Computed values

1. Sc2Ni9Ga in P4/mmm, no. 123: DFT-PBEsol magnetization M 0.1 μB/atom
2. HfMoSn2Se8 in C2/m, no. 12, biaxially strained by -2.25% in the (010) plane: mBEEF magnetization M 0.2 μB/atom
3. V5MnNi4 in P4/mmm, no. 123: DFT-PBEsol (remark: doubtful) magnetization M 0.1 μB/atom
4. MgAg2MnO4 in P2/m, no. 10, biaxially strained by -2.25% in the (001) plane: mBJ magnetization M 0.4 μB/atom
5. CrPb in P213, no. 198: DFT-r2SCAN (remark: not the ground state) magnetization M 2.0 μB/atom
6. MgFeIr in Imma, no. 74, magnetic ordering: 90° spiral: DFT (LDA) magnetization M 0.0 μB/atom
7. Mn3Pt in P-4m2, no. 115: mBEEF magnetization M 0.0 μB/atom
8. MnFeCo3Ni3 in Cmmm, no. 65: vdW-DF2 magnetization M 1.5 μB/atom
9. Mn13Fe3 in Amm2, no. 38, biaxially strained by +2.4% in the (100) plane: DFT-r2SCAN (remark: doubtful: it relaxed to a cell whose proportions differ from the given one's by over 8%) magnetization M 3.6 μB/atom
10. ScCo2Sn in P4/mmm, no. 123, P4/mmm-type order, 33% pairs of dissimilar atoms: DFT (LDA) (remark: doubtful) magnetization M 0.0 μB/atom; vs expt.: ScCo2Sn (Fm-3m): saturation moment per atom = 0.255 μB (at 4.2 or 5 K)
11. Nb2MnFeIr2Al2 in P-4m2, no. 115, +1.5% biaxial (001) strain at constant perpendicular cell length: PBEsol+SOC magnetization M 0.1 μB/atom
12. MnFe4Pt3 in Pm, no. 6, biaxially strained by +1% in the (001) plane: DFT-PBEsol magnetization M 0.0 μB/atom
13. Ba3FeTa2O9 in P-3m1, no. 164, biaxially strained by +1.5% in the (0001) plane: r2SCAN+rVV10 magnetization M 0.3 μB/atom
14. Nb5CrMn4 in P4/mmm, no. 123, biaxially strained by -4.5% in the (001) plane: vdW-DF2 magnetization M 0.0 μB/atom
15. HfFe4Zr in F-43m, no. 216: DFT-PBEsol magnetization M 1.0 μB/atom
16. K2CuC2O6 in Fdd2, no. 43, at 9 GPa: AM05 magnetization M 0.1 μB/atom